DFT results

[r2SCAN] Ni3Si4 [Pnma, No. 62], (011) facet, nonmagnetic calculation: surface energy = 1.25 J/m2